Computed values

Calculations on Nd2Fe12P7 (P-6) with DFT (r2SCAN) yield a ρλ figure of merit along the worst transport axis of 70.4 ×10⁻¹⁶ Ω m².
Calculations on NaSr2AlAs3 (C2/m) with r2SCAN+rVV10 yield an energy above the convex hull of 0.0 meV/atom, a cohesive energy (E_coh) of 3.64 eV/atom and a theoretical density of 4.16 g/cm³.
With DFT (r2SCAN), we obtain for Mo2O3(PO4)2 (Pnma) an effective mass of electrons along the crystallographic b axis of 1.4 mₑ, an electron effective mass along [100] of 5.5 mₑ and an effective electron mass in the c direction of 8.5 mₑ.
Calculations on Ca4InGa (C2/c) with DFT (r2SCAN) yield a Ga quadrupolar coupling constant CQ (absolute value) of 38.5 MHz and a highest zero-field quadrupole resonance frequency of the Ga nuclei of 19.3 MHz.